formula  case  theory  remark  result
H-terminated Si(100)-(2×1), one H per dimer atom  etch step (*Ge)(*Si)(*SiH)SiH + H2O2(g) → (*Ge)(*SiH)SiH(OH) + *Si(OH) (H2O2 breaking the Si-Si back bond; Ge in place of one of the site's Si neighbours), 1.18 nm^2 surface supercell  r²SCAN+rVV10  not checked against measurements  ΔE_ads before reaction (negative if bound) -0.30 eV; energy of the product relative to the separated reactants -4.20 eV
bare α-quartz SiO2(0001), closed by siloxane bridges  etch step (*O)4Si + H2O(g) → (*O)3Si(OH) + *OH (H2O breaking the Si-O back bond), 1.44 nm² cell  HSE06-D3(BJ)//r²SCAN+rVV10  not checked against measurements  ΔE_ads prior to reaction (< 0 when bound) -0.18 eV; energy change on forming the product from the separated reactants 1.85 eV; energy of reaction from isolated reactants to product at the most favorable site sampled 1.64 eV
amorphous Si3N4 with 4.3 NH2 and 4.3 NH per nm²  etch step (*N)3Si(NH2) + HF(g) → (*N)3SiF + NH3(g) (HF replacing NH2), at the Si that starts bonded to N at 1.73, N at 1.73, N at 1.79 and N at 1.79 Å, whose 1.73 Å bond breaks, 1.16 nm² cell  r²SCAN+rVV10  not checked against measurements; one patch of a glass that a learned potential made; one site of one small amorphous model; the surface is metastable, as it has a lower form  ΔE_ads prior to reaction (< 0 when bound) -1.01 eV
clean Si(001)-2×1 with its top two layers of Ge  reaction BH3(g) → BH2* + H* (dissociative adsorption) at the two atoms of one dimer (bare Ge and bare Ge), periodic surface cell, 2.36 nm²  rev-vdW-DF2//r²SCAN+rVV10  not checked against measurements  adsorption energy of the reactant before it reacts (negative values mean binding) -1.17 eV; E(product) − E(separated reactants) -1.18 eV
H-covered 4H-SiC(0001) with bilayer steps  reaction SiH3(g) + H* → SiH4(g) (abstraction by a radical) at a surface C atom at a step's edge, 2.62 nm² cell  rev-vdW-DF2//r²SCAN+rVV10  not checked against measurements  adsorption energy of the reactant before it reacts (negative values mean binding) -0.24 eV; reaction energy with both reactants and products at infinite separation 0.43 eV; reaction energy from separated reactants to adsorbed products, before desorption 0.20 eV; energy required to desorb the gaseous product 0.22 eV
Ge(100)-(2×1):H, one H per surface dimer atom  reaction Ge-H* + AlMe2(OiPr) → Ge-AlMe(OiPr)* + CH4 (ligand exchange on a hydrogen-ended surface), periodic surface cell, 1.28 nm²  HSE06-D3(BJ)//r²SCAN+rVV10  not checked against measurements  adsorption energy of the reactant before it reacts (negative values mean binding) -0.76 eV; reaction energy with both reactants and products at infinite separation -1.19 eV; reaction energy from separated reactants to adsorbed products, before desorption -1.43 eV; energy required to desorb the gaseous product 0.24 eV